DFT-HSE06 run on interstitial oxygen near the interfaces of a HfO2/SiO2 bilayer dielectric on Si(001), SiO2 on the top face of Si(001), in the amorphous SiO2 1.1 Å from interface 1, 2-fold Si-coordinated at charge 0, 2-fold at charge -2 (remark: one site in one model; its depth differs with its charge; this method missed its lab check) finished: isotropic part of the 17O hyperfine tensor at the atom with the largest spin, charge state -1 = -60.8 MHz
transition-state theory on rev-vdW-DF2//r²SCAN+rVV10 run on a-SiO2 with a surface OH coverage of 4.1 per nm², 1-hexene adsorbed, lateral cell area: 1.45 nm² (remark: not checked against measurements; one patch of a glass that a learned potential made; the slab has a lower form) finished: activation energy for molecular desorption from the Arrhenius equation at 250 °C = 0.56 eV, log10 k_des (k_des in s⁻¹) for desorption of the intact molecule at 150 °C = 10.7, log10 k_des (k_des in s⁻¹) for desorption of the intact molecule at 250 °C = 12.0, log10 k_des (k_des in s⁻¹) for desorption of the intact molecule at 350 °C = 12.8
r²SCAN+rVV10 on rev-vdW-DF2 geometries run on unmodified WO3(001) in the monoclinic phase, ordered monolayer of the phosphonic acid C18H39O3P (R-PO(OH)2 → RPO3H* + H*, R = octadecyl, H* on a surface anion) (remark: this kind of calculation missed its lab check; at one density or more, protons moved, so the layer isn't quite the equation's product) finished: grafting density that minimizes the energy per molecule (candidates 1.84 and 3.69) = 3.69 molecules/nm²
LAK on r²SCAN geometries run on amorphous indium gallium zinc oxide with an atomic ratio of In:Ga:Zn = 5:1:3, Zn atom (bonded to 4 O; 2.74 Å from the defect) at an O vacancy (charge 0; the missing O was bonded to 2 In and 2 Zn; nearest metals Zn at 1.7 Å, Zn at 1.8 Å, In at 2.4 Å, In at 2.7 Å and Zn at 2.7 Å) (remark: such values missed their lab check; a learned potential made the glass) finished: ⁶⁷Zn quadrupole coupling constant (C_Q) = 25.1 MHz
ωB97M-V//ωB97X-D3(BJ) run on the gas-phase dissociation Sn(tBu)(NMe2)2⁺ → Sn(NMe2)2 + tBu⁺ (remark: not checked against measurements) finished: dissociation energy at 0 K = 1.25 eV
PBE0-D3(BJ) on r²SCAN+rVV10 geometries run on amorphous SiO2 with one OH group to six Si (modelled as Si36O75H6), reaction Si-OH + HCl → Si-Cl + H2O of one molecule with one Si-OH bond, at one 1.62 Å bond picked as typical, with the attacked Si bonded to 4 O, and the leaving O to 1 H and 1 Si at an angle of 114° to the bond (remark: the glass is a bond-switching model) finished: calculated E_g (Γ point, unreacted cell without the molecule) = 8.18 eV, calculated band gap E_g of the simulation cell (Γ point, pre-reactive complex) = 7.85 eV, calculated band gap E_g of the simulation cell (Γ point, product) = 8.30 eV
ωB97M-V//ωB97X-D3(BJ) run on gaseous Ir(NMe2)⁺, doublet, cation of: (dimethylamido)iridium (remark: a ground state's spin is unsure) finished: ΔE_elec (quartet − doublet) = 0.09 eV
DFT-r2SCAN run on amorphous InGaZnO4 (a-InGaZnO4), O atom (bonded to 2 In and 2 Zn; 2.83 Å from the defect) at an O vacancy (charge 0; the missing O was bonded to 1 In, 1 Ga and 2 Zn; nearest metals Ga at 1.8 Å, In at 2.3 Å, Zn at 2.5 Å, Zn at 2.5 Å and Zn at 3.2 Å) (remark: not checked against measurements; a learned potential made the glass; with the core hole its sign may differ) finished: initial-state O 1s core-level binding energy shift relative to the O average in the defect-free film = 0.63 eV, initial-state O 1s core-level binding energy shift relative to the same atom in the defect-free structure = 0.18 eV